Crystal; Symmetry; System; Method; Remark; Result
ZnHf4N2S; P-6m2; C_N center, on 1 of 8 sublattice sites; DFT-r2SCAN; -; DOS within ~0.4 eV of E_F 0.274 states/eV per atom
VZr2Hf3N6; P4mm; neutral Va_V center, supercell size: 48 atoms; DFT-PBEsol; not the ground state; "DOS within ~0.4 eV of E_F 0.340 states/eV per atom; spin polarization around the Fermi energy 13.69 %; net magnetic moment of the simulation cell (spin only) 3.804 μ_B; largest local spin magnetic moment μ_spin 1.141 μ_B"
W2N; P6_3/mmc; neutral Vac_N center, supercell size: 24 atoms; DFT-PBEsol; -; DOS within ~0.4 eV of E_F 0.677 states/eV per atom
ZrHf2SeTe5; P3m1; Bi_Hf center (next to 6 Te), on 1 of 8 sublattice sites; HISS; -; DOS within ~0.4 eV of E_F 0.163 states/eV per atom